Computed values

At the HSE06 ΔSCF on r²SCAN geometries level, amorphous Ga-Zn oxide (Ga:Zn = 1:2) (defect-free, quenched sample 1) (remark: such values missed their lab check; a learned potential made the glass) shows an average O 1s − Ga 2p core-level binding energy difference minus that of crystalline β-Ga2O3 of -0.09 eV and a change in the site-averaged binding-energy spacing ΔE_B(O 1s − Zn 2p) on going from crystalline ZnO to the sample of -0.18 eV.

At the HSE06 ΔSCF on r²SCAN geometries level, a-InGaZnO (In:Ga:Zn = 4:1:1) (pristine) (remark: such values missed their lab check; a learned potential made the glass) shows a change in the mean binding-energy difference O 1s less Ga 2p (relative to crystalline β-Ga2O3, mean over 4 quenched samples) of -0.41 eV, a change in the mean binding-energy difference O 1s less Ga 2p (relative to crystalline β-Ga2O3, lowest of 4 quenched samples) of -0.50 eV, a change in the mean binding-energy difference O 1s less Ga 2p (relative to crystalline β-Ga2O3, highest of 4 quenched samples) of -0.31 eV, a between-sample variability (1 s.d.) of the shift in the mean O 1s binding energy referenced to Ga 2p, for 4 quenched samples of 0.08 eV, a change in the mean binding-energy difference O 1s less In 3d (relative to crystalline In2O3, mean over 4 quenched samples) of -0.01 eV and a change in the mean binding-energy difference O 1s less In 3d (relative to crystalline In2O3, lowest of 4 quenched samples) of -0.09 eV.

At the HSE06 ΔSCF on r²SCAN geometries level, amorphous Ga-Zn-O with Ga:Zn = 1:5 (pristine structure from quench run 1) (remark: such values missed their lab check; a learned potential made the glass) shows an average O 1s − Ga 2p core-level binding energy difference minus that of crystalline β-Ga2O3 of -0.06 eV and a change in the site-averaged binding-energy spacing ΔE_B(O 1s − Zn 2p) on going from crystalline ZnO to the sample of -0.12 eV.

At the LAK ΔSCF on r²SCAN geometries level, the amorphous form of InGaZnO4 (pristine) (remark: such values missed their lab check; a learned potential made the glass) shows a change in the mean binding-energy difference O 1s less Ga 2p (relative to crystalline β-Ga2O3, mean over 8 quenched samples) of -0.24 eV, a change in the mean binding-energy difference O 1s less Ga 2p (relative to crystalline β-Ga2O3, lowest of 8 quenched samples) of -0.43 eV, a change in the mean binding-energy difference O 1s less Ga 2p (relative to crystalline β-Ga2O3, highest of 8 quenched samples) of -0.14 eV, a between-sample variability (1 s.d.) of the shift in the mean O 1s binding energy referenced to Ga 2p, for 8 quenched samples of 0.09 eV, a change in the mean binding-energy difference O 1s less In 3d (relative to crystalline In2O3, mean over 8 quenched samples) of 0.14 eV and a change in the mean binding-energy difference O 1s less In 3d (relative to crystalline In2O3, lowest of 8 quenched samples) of -0.01 eV.